{"formula": "NiTiZr₂Si₄", "sg": "Pm, No. 6", "case": "-3% uniaxial strain along [010]", "xc": "PW91", "density of states within about 0.2 eV of the Fermi energy [states/eV per atom]": 0.540}
{"formula": "Ti₃ZrO₈", "sg": "P2, No. 3", "case": "+1.6% uniaxial strain along [001], other dimensions held", "xc": "GFN1-xTB (tight binding)", "hole effective mass (harmonic mean over directions) [mₑ]": 1.431, "strain energy [meV/atom]": 2.000, "stress along the uniaxial loading direction (positive for tension) [GPa]": 4.017}
{"formula": "ZnPb₂SeTe₂", "sg": "P3m1, No. 156", "case": "at 3 GPa", "xc": "DFT (LDA)", "volume per atom [Å³/atom]": 25.9}
{"formula": "NaCl-type NaBr", "case": "at 6 GPa", "xc": "DFT (PBE)", "computed smallest direct gap [eV]": 4.829, "observed": "NaBr (Fm-3m) at ambient pressure: band gap 7.4 eV"}